{"compound": "La5Pb3P", "space_group": "P63/mcm", "system": "electrons", "method": "HSE06+SOC", "peak relaxation-time-normalized power factor at 300 K [×10¹⁰ W/(m K² s)]": 13, "peak relaxation-time-normalized power factor at 600 K [×10¹⁰ W/(m K² s)]": 13, "peak relaxation-time-normalized power factor at 900 K [×10¹⁰ W/(m K² s)]": 13}
{"compound": "KScTeSe", "space_group": "R3m, #160", "method": "r²SCAN+rVV10", "phonon cutoff frequency [cm^-1]": 275, "maximum ω_LO(Γ) [cm^-1]": 275, "arithmetic mean of the phonon frequencies [cm^-1]": 134, "Θ_D from the first moment of the phonon DOS [K]": 258, "widest phononic band gap [cm^-1]": 0, "E_ZPE [meV atom⁻¹]": 25.0}
{"compound": "Ca2Ag3RuO6", "space_group": "C2/m", "system": "at 300 K", "method": "r2SCAN meta-GGA", "median heat-carrier MFP [nm]": 18, "median v_g of heat-carrying phonons [km/s]": 2.6, "median phonon lifetime (heat-carrying modes) [ps]": 5.7}
{"compound": "Ba₅CrN₅", "space_group": "C2/m, #12", "method": "r²SCAN+rVV10", "remark": "may be too low, without LO-TO splitting", "phonon cutoff frequency [cm^-1]": 847}